gallium mononitride, Cd–Si complex (Cd<sub>Ga</sub>–Si<sub>Ga</sub>), charge +1, spin 1/2, about C1 symmetry, nucleus: Ga with 4 N at 1.93 to 1.97 Å, 5.16 Å from the atom with the most spin by r2SCAN on HSE06 geometries -> C<sub>Q</sub>(⁶⁹Ga) 3.42 MHz, N↑ − N↓ in the atom's Voronoi cell 0.002 electrons
beta-gallium sesquioxide, C–C complex (C<sub>O</sub>–C<sub>O</sub>), charge +1, spin 1/2, on the O site with 3 Ga at a mean 1.91 Å and the O site with 3 Ga at a mean 1.91 Å, about Ci symmetry, nucleus: Ga with 3 O at 1.81 to 1.87 Å and 1 C at 1.97 Å, 1.97 Å from the atom with the most spin, mean of 2 alike by DD-PBE0 on HSE06 geometries -> C<sub>Q</sub>(⁶⁹Ga) -18.8 MHz, N↑ − N↓ in the atom's Voronoi cell 0.086 electrons